## tetragonal Ca₂HgNBi (P4/mmm, No. 123)
PET-OMAD-S (machine-learned potential) results
B_0: 61 GPa

## tetragonal Mg₂CdZnTe₄ (I4̄, No. 82)
DFT (PBEsol) results
B_0: 40 GPa

## tetragonal Mg₂SnGeP₄ (I4̄, No. 82)
DFT (PBEsol) results
B_0: 64 GPa

## hexagonal CdAgZn (P6̄m2, No. 187)
PET-MAD-S 1.6 (machine-learned potential) results
B_0: 79 GPa